## Cu$_3$O$_4$Sr in P4/mmm, $\mathrm{Cu_{Sr}}^{0}$ defect, 32-atom supercell, referenced to the pure elements
PET-OMat-S (machine-learned potential) results
E$_f$: 6.0 eV

## MgScCu2 in P4/mmm, Au substituting for Cu, 1 in 16
r²SCAN results
substitution energy: -1.2 eV

## HgS$_2$Te$_3$Zn$_4$ in R3m
Stillinger-Weber (force field) results
lowest zone-center optical phonon frequency (negative if imaginary): 32.56 cm^-1

## AlBrH$_6$O$_4$ in C2/c, $\mathrm{S_{Br}}$ defect, 1 out of 4
HSE06 results
substitution energy: 2.8 eV

## MgSnYb in P31m, $\mathrm{Ga_{Sn}}$ defect (next to 3 Mg and 6 Yb), 1 out of 9
SevenNet-0 (machine-learned potential) results
substitution energy: 0.6 eV

## NbMo8 in I4/mmm, (110) surface, 6.7 Å film
HSE06 results
E$_{vac}$ − E$_F$: 4.8 eV

## TaMn4Al3 in P4/mmm, (110) surface, 6.3 Å film
MACE-MPA-0 (machine-learned potential) results
specific surface energy: 1.9 J m⁻²

## BeCd$_2$S$_4$Zn in R3m, (11$\bar{2}$0) face, film thickness 3.8 Å
HSE06 results
calculated band-gap energy: 3.7 eV

## Sc$_3$Se in Pnma, $\mathrm{Sc_{i}}^{0}$ defect, 32-atom supercell, Se-rich conditions
PBEsol results
E$_f$: 3.6 eV

## Al2Ga2Se4TeS in P1
PBEsol results
remark: doubtful
hole conductivity effective mass (directional harmonic mean): 1.528 m0

## NiSi2P3 in Imm2, (100) surface, 5.2 Å film
r²SCAN+rVV10 results
E$_{vac}$ − E$_F$: 5.2 eV

## AgPt$_2$Te$_3$ in P$\bar{3}$m1
EV93 results
remark: doubtful: the average over energy may be far from the value at the Fermi level itself, and can even change the other way
density of states within about 0.4 eV of the Fermi energy: 0.301 states/eV per atom

## Ba$_2$Ga$_3$InMg$_4$ in P$\bar{4}$m2, $\mathrm{Tl_{In}}$ defect, 1 out of 4
optB88-vdW results
density of states within about 0.4 eV of the Fermi energy: 0.639 states/eV per atom

## ordered SnS$_{0.5}$Se$_{1.5}$ in Pmn2$_1$, two-dimensional (2D) nanosheet, 1L
HSE06+D3 results
remark: doubtful
EA: 5.0 eV

## Au6Ag2In in C2/m, (010) surface, 8.3 Å film
PBEsol results
remark: doubtful
density of states within about 0.2 eV of the Fermi energy: 0.333 states/eV per atom

## Al$_5$CuTi in R3m, $\mathrm{Ge_{Al}}$ defect (site 4 of 5), 1 out of 20
PBEsol results
density of states within about 0.4 eV of the Fermi energy: 0.583 states/eV per atom

## Ga$_4$NiTi$_5$ in P4/mmm
r²SCAN-L results
calculated band-gap energy: 0.0 eV

## S$_8$TiV$_3$ in Immm
r²SCAN results
average distance d$_{avg}$ from V to the 6 nearest atoms: 2.334 Å

## AgCsKSb in P2$_1$/m
HSE06 results
a: 6.592 Å
unit cell dimension b: 6.495 Å
c-axis lattice parameter: 7.542 Å

## ordered MoS$_{1.5}$Se$_{0.5}$ in Pmc2$_1$, two-dimensional (2D) nanosheet, 4-layer slab
N12-SX results
calculated lowest direct band-gap energy E$_{dir}$: 0.925 eV

## NbNiSi$_2$Ta in Cm
BEEF-vdW results
V/N: 14 Å3/atom

## NbSnTi$_2$ in Fm$\bar{3}$m, $\mathrm{V_{Nb}}^{0}$ defect, 32-atom supercell, referenced to the pure elements
PBEsol results
E$_f$: 1.0 eV

## La$_2$Nb$_2$O$_5$S$_2$ in I4/mmm
PBEsol results
density of states within about 0.4 eV of the Fermi energy: 0.349 states/eV per atom
G$_{VRH}$: 60.25 GPa
isotropic Young's modulus in the Voigt–Reuss–Hill (VRH) scheme: 157.9 GPa
c$_{11}$: 275.3 GPa
c$_{12}$: 104.0 GPa
c$_{13}$: 73.95 GPa

## Au$_3$InNi$_3$Sn$_5$ in P3m1, $\mathrm{V_{Au}}^{0}$ defect (site 2 of 3), 36-atom supercell, referenced to the pure elements
r²SCAN results
E$_f$: 1.3 eV

## Au$_3$Yb in Pmmn
HSE06 results
remark: doubtful: it includes the strain energy of another functional's geometry
ΔH$_f$: -0.5 eV per atom

## CoFe$_8$PdPt$_6$ in P$\bar{1}$
EAM (force field) results
aggregate shear-wave velocity V$_S$: 1.900 km s⁻¹
Θ$_D$ (elastic): 274.0 K

## KTl2Br3 in Immm
HSE06 results
ΔH$_f$: -1.3 eV per atom

## L12 Co$_3$Ti in Pm$\bar{3}$m, $\mathrm{W_{Ti}}$ defect, 1 out of 8
PBEsol results
density of states within about 0.4 eV of the Fermi energy: 1.328 states/eV per atom
largest local spin magnetic moment μ$_{spin}$: 0.000 μB

## AlInN$_6$Sc$_4$ in P3m1, $\mathrm{C_{N}}$ defect (site 1 of 6), 1 out of 24
HSE06 results
remark: doubtful: the k-mesh, or the interpolation on it, may be too coarse
calculated maximum bandgap in the neighbourhood of the Fermi energy: 1.161 eV

## RhTa in Pmma, (1 0 0) face, film thickness 6.8 Å
r²SCAN results
density of states within about 0.2 eV of the Fermi energy: 1.178 states/eV per atom

## HgZr in P4/mmm, $\mathrm{Hf_{Zr}}$ defect, 1 out of 16
HSE06 results
density of states within about 0.4 eV of the Fermi energy: 0.768 states/eV per atom

## MoS$_2$TaTe$_2$ in Pm
HSE06 results
remark: doubtful: it includes the strain energy of another functional's geometry
ΔH$_f$: -0.7 eV per atom